Computed values

At the r²SCAN level, the (100) surface of Ag2BeSnS4 in I-4 (ending in S over S) shows a position of filled surface states above the valence band edge of 0.33 eV and a half the trace of the surface stress tensor (tensile positive) of -0.4 N/m.